Simulation summary

crystal  symmetry  functional  magnitude of e²qQ/h at the Ga site [MHz]  highest NQR transition frequency for Ga [MHz]  electric field gradient (EFG) V_zz at aluminum nuclei [×10²¹ V/m²]  aluminum electric field gradient (EFG) asymmetry parameter  magnitude of e²qQ/h at the Al site [MHz]  highest NQR transition frequency for Al [MHz]
tetragonal Mn2GaAl  #123  r²SCAN  9.18  4.59  -1.51  0.00  5.37  1.61